According to SevenNet-0 (machine-learned potential), Cu1 In1 S1 Se1 in I2$_{1}$2$_{1}$2$_{1}$, orthorhombic (superlattice with a 1 + 1 repeat) has a formation enthalpy of -0.47 eV per atom.

According to r2SCAN, Co1 Ta1 Ti1 W1 in F$\bar{4}$3m, cubic has a density of 13.10 g/cm³, a mean nearest-neighbor separation of 2.688 Å, a unit cell dimension a of 6.207 Å and an average nearest-neighbor distance around W (CN = 8) of 2.688 Å.